Computed values

compound	system	theory	net spin on all the Al atoms [electrons]	net spin on all the Ga atoms [electrons]	net spin on all the N atoms [electrons]
wurtzite AlN	vacancy–gallium defect pair (V_Al–Ga_Al), -1 charge state, S = 1, near-C1 symmetry	PBEsol on HSE06 geometries	0.04	0.00	1.96